B on Al's site next to Ca on Al's site in wurtzite AlN (space group P63mc) (charge +1, spin 1, about C1 symmetry, nucleus: Al with 4 N at 1.87 to 1.90 Å, 4.31 Å from the atom with the most spin) was studied in r2SCAN on HSE06 geometries, where its e²qQ/h of ²⁷Al equals 5.96 MHz and its local spin population from Voronoi analysis equals -0.006 electrons.